Si, Au–H complex (Au_Si–H_i), charge 0, spin 1, about Cs symmetry, nucleus: Si with 4 Si at 2.36 Å, 5.97 Å from the atom with the most spin, mean of 2 alike by r2SCAN on HSE06 geometries (remark: the ground state is unsure; the isotropic part lacks core polarization) → isotropic HFCC of ²⁹Si -12.9 MHz, axial spin-dipolar term b of the ²⁹Si A-tensor (A∥ = a_iso + 2b) -2.39 MHz